An O atom (bonded to 2 In and 1 Ga; to 3 In and 1 Ga without the defect; 3.61 Å from the defect) at interstitial H (charge +1; as a hydroxyl; nearest metals In at 2.6 Å, Zn at 2.6 Å, In at 2.7 Å, In at 2.8 Å and Ga at 3.2 Å) in a-In–Ga–Zn–O with cation ratio In:Ga:Zn = 4:1:1 was studied in HSE06 on r2SCAN geometries (remark: such values missed their lab check; a learned potential made the glass), where its ¹⁷O QCC (C_Q) equals -3.44 MHz.
Within r2SCAN+rVV10, one H2O molecule in glassy SiO_x at x = 1.5 (Si44O66 structural model) (at one cell's lowest site, centred 2.61 Å from the nearest atom of the undisturbed glass, closest contact H to O 1.98 Å, at rest) (remark: the glass is a bond-switching model) is found to have a molecular Bader charge of 0.00 e, a bond length (maximum over the molecule's bonds) of 0.972 Å, a maximum host-atom displacement of 0.16 Å and a ΔE_strain of the amorphous host of 0.09 eV.
Within transition-state theory on rev-vdW-DF2//r2SCAN+rVV10, the reaction Ru(tmm)(CO)3 → Ru(tmm)(CO)2* + CO (Ru(tmm)(CO)3 = tricarbonyl(trimethylenemethane)ruthenium) at a full inhibitor layer of trimethoxy(propyl)silane (bound by Si(nPr)(OMe)3 + H* → SiC5H13O2* + CH4O; 2.0 per nm²), less one molecule per cell, on W native oxide, modeled as a-WO3 with 4.1 OH/nm² (1.46 nm² cell, gas at 10 Pa) (remark: not checked against measurements; from a constrained structure, not a true saddle; one patch of a glass that a learned potential made; with estimated vibrations) is found to have a log10(k/s⁻¹) from the adsorbed state at 250 °C of -8.2.
Within dielectric-dependent range-separated hybrid r2SCAN, substitutional Pt on the Se site in freestanding 2H-MoSe2 monolayer (remark: a charge is only barely stable) is found to have a favoured charge state q for EF in the middle of the gap of 0.00 e, a most positive stable charge state of 1 e and a lowest stable charge state of -1 e.
An O atom (neighbours Zn at 1.84 Å (which has 3 O), Ga at 1.85 Å (4 O), Zn at 1.89 Å (3 O); 2.8 Å from the defect) at an O vacancy (charge +2; the missing O was bonded to 1 In and 3 Zn; nearest metals In at 2.2 Å, Zn at 2.3 Å, Zn at 2.4 Å, Zn at 2.5 Å and Ga at 3.6 Å) in low-density a-InGaZnO4 (ρ = 5.24 g/cm³) was studied in LAK on r2SCAN geometries (remark: such values missed their lab check; a learned potential made the glass; includes a lasting rearrangement of the glass), where its ¹⁷O QCC (C_Q) equals 4.76 MHz and its electric field gradient asymmetry parameter equals 0.51.
Within harmonic transition-state theory on rev-vdW-DF2, the elementary step SiFI* → SiI* + F* on the Si-terminated (011) surface of MnP-type RhSi (axes b < a < c) (remark: this method missed its lab check on barriers) is found to have a log10 of the forward rate constant in s⁻¹ at 200 °C of 7.0, a log10 of the forward rate constant in s⁻¹ at 300 °C of 8.0, a log10 of the forward rate constant in s⁻¹ at 400 °C of 8.6 and a common logarithm of the rate constant of the back reaction in s⁻¹ per site, at 300 °C and unit coverages of 8.5.
the gas-phase electron-impact dissociative ionization e + MoO2(OH)2 → MoO(OH)2⁺ + O + 2e was studied in r2SCAN-D4//ωB97X-D3(BJ) (remark: not checked against measurements), where its thermochemical threshold at 0 K equals 14.62 eV.
the decomposition of adsorbed SiH2OCH(CH2N(CH3)2)(CH3) to adsorbed 1-dimethylamino-2-propoxide and adsorbed SiH2 on Cu(111) (dmap: 1-dimethylamino-2-propoxide) was studied in harmonic transition-state theory on optB88-vdW//rev-vdW-DF2 (remark: the same calculation in rev-vdW-DF2 missed its lab check on barriers), where its log10 of the forward rate constant in s⁻¹ at 200 °C equals 0.5, its log10 of the forward rate constant in s⁻¹ at 300 °C equals 2.6, its log10 of the forward rate constant in s⁻¹ at 400 °C equals 4.1 and its common logarithm of the rate constant of the back reaction in s⁻¹ per site, at 300 °C and unit coverages equals 9.2.